amorphous InGaZnO4 of low density (5.53 g/cm³), O atom (bonded to 1 In and 2 Ga at 1.80 to 2.17 Å), defect-free, quenched sample 3 / LAK on r2SCAN geometries (remark: such values missed their lab check; a learned potential made the glass) / quadrupole coupling C_Q of ¹⁷O 3.93 MHz